Computed values

With HSE06+D3, we obtain for a free-standing 2D crystal of BiTe2Br4 [#2] (2-layer slab) a cleaving energy of 0.22 J/m^2. Calculations on a neutral Pt vacancy (site 2 of 3) in Pt5Cu3 [R-3m] (32-atom cell) with HISS yield a DOS near EF (about ±0.4 eV) of 0.403 states/eV per atom. Calculations on a Ti-for-Sc substitution (next to 2 As, 3 Sb and 1 Te) in Sc4Sb2AsTe [#10] (sublattice concentration 1/16) with LDA (remark: doubtful: it includes the strain energy of another functional's geometry) yield a substitution energy of 1.63 eV. Calculations on neutral Au on the Pd site in ScPdAuZn [#216] (relative to the pure elements, supercell of 32 atoms) with LDA (remark: doubtful: it includes the strain energy of another functional's geometry) yield a formation energy E_f of 0.09 eV. Calculations on a neutral Cd-on-Te antisite (site 3 of 6) in Cd4SeTe3 [Pm] (32-atom cell, from the pure elements) with r2SCAN+D3(BJ) yield a formation energy E_f of 3.24 eV. With r2SCAN, we obtain for a neutral Sn vacancy defect (site 6 of 6) in Sn6Ge9Si [#8] (cell size N_atoms = 32) a largest atomic shift in the host crystal of 2.420 angstrom. Calculations on MgPt2Al(1 1 0) [#123] (4.1-Å-thick slab) with HSE06 yield a calculated band gap Eg of 0.00 eV. With HSEsol, we obtain for the (11-20) surface of BaIrAlO6 [P312] (10.1 Å film) an ionization potential (IP) of 6.76 eV. Calculations on Li4UO5(1 1 0) [#87] (18.9-Å-thick slab) with PBEsol yield an ionization potential (IP) of 5.45 eV. With r2SCAN, we obtain for a neutral Bi vacancy defect in Sr2Au3Bi [#69] (cell size N_atoms = 36) a DOS near EF (about ±0.4 eV) of 0.367 states/eV per atom. With HSE06, we obtain for Zn2SnSiAs4(1 0 0) [#121] (11.4-Å-thick slab) a mean nearest-neighbor separation of 2.434 angstrom, a geometric slab thickness excluding atomic radii of 11.43 angstrom and a smallest interatomic separation of 2.380 angstrom. With PBEsol, we obtain for the (010) surface of RbSnCl3 [Amm2] (15.2 Å film) a mean nearest-neighbor separation of 2.754 angstrom, a geometric slab thickness excluding atomic radii of 13.64 angstrom and a smallest interatomic separation of 2.521 angstrom. Calculations on the (11-20) surface of MgO [P63mc] (4.9 Å film) with r2SCAN yield a surface energy per unit area of 1.53 J/m^2. When MgO (Fm-3m) is measured, the mean surface energy is 1.04 J/m² (powder, heat of solution). With LDA, we obtain for Cs2PoI6 [#225] a calculated band gap Eg of 1.55 eV. Calculations on a neutral Na vacancy (site 3 of 3) in Na3LuCl6 [R3] (30-atom cell) with r2SCAN+D4 yield a total spin moment per cell of 0.995 μ_B and a highest spin magnetic moment among all atomic sites of 0.136 μ_B. Calculations on Hf2TiSiC4(11-20) [#156] (6.8-Å-thick slab) with vdW-DF3-opt1 yield a CBM depth below vacuum of 3.09 eV.